O$_2$* → 2 O* on MeCp-precovered Rh(111) (1.9 MeCp nm⁻²), supercell area of 1.57 nm² | optB88-vdW//rev-vdW-DF2 (remark: not checked against measurements) | reaction energy for separately adsorbed reactants and products -2.49 eV
vapor-phase conversion of RhH(CO)$_4$ and Zn(C$_2$H$_5$)$_2$ into Rh(C$_2$H$_5$)(CO)$_4$ and ZnH(C$_2$H$_5$) by exchange of ligands | r²SCAN-D4 on a saddle from the learned potential OrbMol-v2 (remark: not checked against measurements; DFT didn't confirm this saddle) | electronic energy of the singlet transition state relative to the separated reactants 214.7 kJ/mol
amorphous indium zinc oxide with an atomic In:Zn ratio of 1:5, O atom (bonded to 4 Zn; 2.97 Å from the defect) (the higher in coupling of 2 such) at an O vacancy holding one H (charge +1; as H on metal; the missing O was bonded to 4 Zn; nearest metals Zn at 1.9 Å, Zn at 2.0 Å, Zn at 2.0 Å, Zn at 2.6 Å and In at 3.0 Å) | HSE06 on r²SCAN geometries (remark: such values missed their lab check; a learned potential made the glass) | ¹⁷O C_Q 1.28 MHz
reactant complex of the gas-phase ligand exchange Cu(iPr-amd) + BCl3 → CuCl + BCl2N(C(CH3)(NCH(CH3)2))(CH(CH3)2), singlet; iPr-amd: N,N'-diisopropylacetamidinate | ωB97X-D3(BJ) | Cu-N bond length (bond that breaks during the reaction) 1.94 Å | bond order (Mayer) of the Cu–N bond broken on going from reactants to products 1.16 | B-Cl bond length (bond that breaks during the reaction) 1.84 Å | bond order (Mayer) of the B–Cl bond broken on going from reactants to products 0.97 | Cu–Cl separation for the bond created by the reaction 2.20 Å | Cu–Cl Mayer BO (bond made in the reaction) 0.50
MgO, Pb replacing Mg ($\mathrm{Pb_{Mg}}$), charge +1, spin 1/2, about Oh symmetry, nucleus: Pb with 6 O at 2.24 Å, part of the defect and with the most spin | PBEsol on HSE06 geometries | Voronoi spin population of the atom 0.262 electrons
amorphous InGaZnO$_4$ surface with 6.9 OH groups per nm², band of the Ga-O stretch of OH bonded to Ga (the lower in wavenumber of 2 such; one mode per cell) at the reacting site before the step O-GaMe2* + H2O → O-GaMe(OH)* + CH4 (earlier: GaMe3 binds at O-H and loses Me as CH4), 1.2 nm² surface cell | rev-vdW-DF2 (remark: not checked against measurements; one small patch, and a learned potential made the glass) | IR intensity per cell with the field normal to the surface 5.3 km/mol
α-Al$_2$O$_3$, La replacing Al ($\mathrm{La_{Al}}$), total magnetic moment 2 μB for q = +2 and 1 μB for q = +1 | DD-r²SCAN (remark: such values missed their lab check) | free-to-bound emission linewidth at 0 K (electron capture in charge state +2) 0.81 eV
an extra In atom in amorphous TaN, relaxed from the largest voids, mean over sites | RPBE on r²SCAN geometries (remark: the same calculation in r2SCAN missed its lab check; a learned potential made the glass; an estimate, as the glass settled further at some sites; single hops understate the barrier to diffusion) | solution energy at the easiest hop's saddle against bulk In 5.42 eV